Computed values

We ran r2SCAN molecular dynamics on one impact of a neutral 25 eV Ar atom on bare α-quartz SiO2(0001), closed by siloxane bridges (incident along the normal, aimed at a point 0.1 Å from the highest Si atom, on a line that passes 1.57 Å from O at the top and 1.51 Å from O 0.1 Å below the top, slab at 0 K) (remark: one trajectory, not a mean) and found that its end-of-run kinetic energy of the non-escaping atoms at t = 537 fs is 3.06 eV, its rise in the system's potential energy when the run ends at 537 fs is 2.67 eV and its cumulative energy removed by heat-bath damping at the end of the run (t = 537 fs) is 16.78 eV.

We ran r2SCAN on HSE06 geometries on the lanthanum–magnesium complex (LaHf–MgHf) in polar orthorhombic hafnium oxide (space group Pca21) (charge 0, spin 1/2, about C1 symmetry, nucleus: O with 2 Hf at 2.11 to 2.17 Å and 1 Mg at 2.46 Å, with the most spin) (remark: the electron may be partly the host's own; in a test radical the isotropic part was over 25% off the all-electron value) and found that its ¹⁷O Fermi contact term is -87.0 MHz and its ¹⁷O dipolar hyperfine coupling T (A∥ = a_iso + 2T) is -110 MHz.